Computed values

With r2SCAN+rVV10, we obtain for WF6 on the 0.5 ML threefold-O (2×1) precovered W(110) surface (molecularly adsorbed at 0.88 per nm²) a length of the shortest adsorbate-to-surface F-W bond of 2.14 Å, a length of the shortest adsorbate-to-surface W-O bond of 2.02 Å and a largest change in W-F bond length on adsorption of 0.264 Å.
With rev-vdW-DF2, we obtain for atomic F adsorbed on bare WC(0001), ending in W (coverage of 1.14 nm⁻²) a length of the shortest adsorbate-to-surface F-W bond of 2.22 Å.